Within HSE12s, CuAgZnSiS4 in No. 7 (remark: doubtful: it includes the strain energy of another functional's geometry) is found to have an energy of mixing from Cu2ZnSiS4 and Ag2ZnSiS4 in the Pmn21 structure of 7.249 meV/atom.